First-principles data

Calculations on Li2BaSrSb2 (space group P-3m1) with PET-MAD-S 1.6+D3(BJ) (machine-learned potential) yield a C44 of 28.77 GPa, a Poisson's ratio (Voigt–Reuss–Hill average) of 0.196, a longitudinal sound velocity v_l (polycrystalline) of 3.850 km/s, a S-wave velocity of the polycrystalline material of 2.366 km/s and an elastic Debye temperature θ_D of 252.6 K.
Calculations on the V_{In}× defect (site 3 of 6) in In₂NP (space group Cm) (calculated in a cell of 36 atoms) with r2SCAN meta-GGA yield a calculated occupied-unoccupied gap of 0.000 eV.
With PET-MAD-S 1.6 (machine-learned potential), we obtain for the (001) surface of LiPoO2Br (space group P21/m) (14.4 Å film) a surface energy of 0.75 J m-2.
Calculations on the Ba₂IrO₄(001) surface (space group I4/mmm) (13.2 Å thick) with DFT (PBEsol) yield a surface energy of 0.45 J m-2.
Calculations on the Au₆Ag₅Cu(001) surface (space group Immm) (18.2 Å thick) with HSE06 hybrid DFT yield a work function φ of 4.53 eV.
Calculations on MgCd₃Zn₂S₆ (space group P31m) with MACE-MPA-0+D3(BJ) (machine-learned potential) yield an isotropic shear modulus μ (Hill approximation) of 18.34 GPa, a Young's modulus E in the Hill approximation of 50.19 GPa, a C11 of 87.81 GPa, a C12 of 53.73 GPa, a C13 of 44.70 GPa and a C33 of 110.1 GPa.
Calculations on CdZn₆O₇ (space group C2) with DFT-LDA yield a calculated largest E_g near the Fermi energy of 0.390 eV and a calculated occupied-unoccupied gap of 0.390 eV.
Calculations on the Cu_{Ir} defect in Ti₆IrBi (space group Pm3̄) (1 in every 4 substituted) with HSE06 hybrid DFT yield a density of electronic states g(E) within roughly 0.4 eV on either side of the Fermi level of 0.640 states/eV per atom.
Calculations on the V_{In}× defect in In₄Sn₅ (space group I4/mmm) (27-atom cell, In-rich growth conditions) with r2SCAN+rVV10 yield a formation energy of 0.32 eV.
With rev-vdW-DF2, we obtain for the Ge_{Si} defect in CaMnFeSi₂ (space group I4̄m2) (dopant: Ge, 25%) a density of electronic states g(E) within roughly 0.4 eV on either side of the Fermi level of 0.661 states/eV per atom, a spin polarization near the Fermi level of -31.34 %, a total spin magnetic moment of the cell of 6.005 Bohr magnetons and a maximum local spin moment of 2.056 Bohr magnetons.
With HISS, we obtain for the (100) surface of CdZnO2 (space group Pna21) (11.8 Å film) (remark: doubtful: it includes the strain energy of another functional's geometry) a surface energy of 0.92 J m-2.
Calculations on the (100) surface of Si2CSn (space group Fmm2) (9.2 Å film) with r2SCAN meta-GGA yield a surface energy of 1.05 J m-2.